Computed values

formula & symmetry & method & result \\
\hline
C$_{13}$H$_{10}$BrN$_5$O$_8$ & P1, no. 1 & r²SCAN+rVV10 & average QTAIM atomic volume of C 9.0 Å³; average QTAIM atomic volume of H 5.2 Å³; average QTAIM atomic volume of O 16.2 Å³; average QTAIM atomic volume of N 9.1 Å³; average QTAIM atomic volume of Br 33.5 Å³ \\
Sc4C2Sb & Cmcm & DFT (r2SCAN) & bulk resistivity times mean free path along the axis where the product is largest 143 ×10⁻¹⁶ Ω m² \\
Na4Au2BiSb & Amm2 & r²SCAN+rVV10 & ΔE(VB1–VB2) 0.11 eV \\
AlPSe3 & C2/m & hybrid DFT (HSE06) & theoretical bandgap energy 1.39 eV \\
Eu3Ni4Ga4 & I-43m & DFT (r2SCAN) & CIE L* 76; a* value -4; CIELAB yellow-blue coordinate b* 5; CIELAB chroma 6 \\
TiCuSi & P$\bar{6}$2m, no. 189 & DFT (r2SCAN) & g(E$_F$) 0.26 per eV per atom \\
Tl$_2$MnU$_2$Se$_6$ & C2/m, no. 12 & r²SCAN+rVV10 & degree of spin polarization of the current 100 % \\
W$_2$CrRh$_9$ & P4/mmm, no. 123 & DFT (r2SCAN) & elastic stiffness C11 439 GPa; elastic stiffness C12 189 GPa; elastic stiffness C13 191 GPa; elastic stiffness C33 431 GPa; elastic stiffness C44 192 GPa; elastic stiffness C66 206 GPa \\